Simulation summary

With r2SCAN+rVV10, we obtain for the band of the O-H stretch of hydrogen-bonded OH bonded to Hf and Si (one mode per cell) at the reacting site before the step O-HfCl3* + MeNH2 → O-HfCl2(NHMe)* + HCl (earlier: HfCl4 binds at O-H and loses Cl as HCl) on OH-terminated α-cristobalite SiO2(101) with 4.9 single Si-OH groups per nm² (in-plane cell area of 1.6 nm²) an avg. bond length (stretching bonds) of 0.978 Å, a longitudinal interatomic force constant (Cartesian IFC) of the bond of 42.9 eV/Å² and a H-bond contact distance between H and O of 2.15 Å.
With RPBE//r2SCAN+rVV10, we obtain for the reaction O(surface) + 2 HF(g) → 2 F(surface) + H2O(g) on initially unmodified, bare monoclinic WO3(001) in which 5.5 O per square nanometre have each given way to 2 F (surface area of 1.08 nm² per cell) (remark: not checked against measurements; a rebuilt layer, which a real surface needn't reach) a mean reaction energy between zero coverage and this coverage of -0.18 eV and an interval-averaged reaction energy (coverage from 3.7/nm² to the current coverage) of -0.21 eV.
With PBEsol (partly with r2SCAN force constants) + T-matrix and Boltzmann transport, we obtain for Pt_Zn in wurtzite ZnO (q = -1, 1 unpaired electron, Pt displaced off-site, phonon–carrier scattering neglected, averaged over directions) (remark: the same calculation in r2SCAN missed its lab check on dopants that give free carriers; the defect's scattering is probably a little low; leaves out scattering by the defect's spin or reorientation) a k_L (300 K, defect conc. 1e17 cm⁻³) of 46.2 W m-1 K-1, a lattice thermal conductivity (LTC) with 1 × 10^18 defects/cm^3 at T = 300 K of 44.9 W m-1 K-1, a lattice thermal conductivity at 300 K for a defect concentration of 1 × 10¹⁹ cm⁻³ of 37.0 W m-1 K-1, a lattice thermal conductivity at 300 K for a defect concentration of 1 × 10²⁰ cm⁻³ of 19.1 W m-1 K-1 and a phonon thermal conductivity at 300 K and a defect density of 1 × 10²¹ cm⁻³ of 5.91 W m-1 K-1.
Calculations on Si_Te in rhombohedral Bi2Te3 (space group R-3m) (Wyckoff 6c, local environment 3 × Bi and 2 × Te, avg. neighbor distance 3.36 Å) with r2SCAN+rVV10 with HSE06 band edges (remark: this method missed its lab check on levels) yield an E_ZPL (electron capture, initial charge +4) of 0.42 eV.
With TASK, we obtain for O_i near the a-HfO2/a-InGaZn4O7 interface (0.5 Å into the amorphous InGaZn4O7 from interface 1, bonded to 1 Ga + 1 In + 2 Zn at charge 0, bonded to 1 Ga + 1 In + 2 Zn at charge -2) (remark: one site in one model; shallow levels aren't counted; includes a wider rearrangement of the stack; the defect moves or rebonds away from this site) a thermodynamically stable charge state with E_F at the valence band maximum of amorphous InGaZn4O7 of 0.00 e and a most stable charge state when E_F lies at the CBM of a-InGaZn4O7 of -2 e.
Calculations on gaseous NbHEt4⁺ (doublet, rearranged, cation of: tetraethylhydridoniobium) with ωB97X-D3(BJ) yield a net atomic charge of niobium in the Hirshfeld scheme of 0.67 e and a Hirshfeld spin on Nb of 0.79.
Calculations on CuInP2Se6 monolayer, CuInP2S6 structure type (ε_xx = ε_yy = +2%, uniform P → −P switching in a fixed cell) with r2SCAN (remark: not checked against measurements) yield a uniform polarization reversal barrier of 175.51 meV per 10-atom cell.
With rev-vdW-DF2, we obtain for the surface reaction SiH3Cl* → SiH2Cl* + H* over IrSi(011), Si-terminated, axes b < a < c, with a preadsorbed Cl density of 8.9 per nm² (in-plane cell area 1.57 nm²) (remark: the saddle has no imaginary mode on a rigid slab; DFT didn't follow the whole path) a transition-state Si–H bond length for the bond being broken of 1.55 Å, a q_Bader(ads) at the TS of 0.13 e and a ZPVE correction to the forward barrier height of -0.01 eV.